r2SCAN+rVV10 with HSE06 band edges predicts that the orthorhombic BaTiO3(100)/Ca3WO6(001) interface has a valence offset (film less substrate) of 0.555 eV and a conduction offset (film less substrate) of -0.549 eV.
r2SCAN+rVV10 with HSE06 band edges gives P63/mmc GaS(0001) on Fm-3m ZrO2(111) a valence offset (film less substrate) of 1.13 eV and a conduction offset (film less substrate) of -1.59 eV.
r2SCAN+rVV10 with HSE06 band edges predicts that the Ag2SO4(011)/orthorhombic BaTiO3(010) interface has a valence offset (film less substrate) of -0.379 eV and a conduction offset (film less substrate) of -0.732 eV.
r2SCAN+rVV10 with HSE06 band edges gives the SrS(100)/BaSnO3(110) interface, lattice match 4 a valence offset (film less substrate) of 2.15 eV and a conduction offset (film less substrate) of 2.98 eV.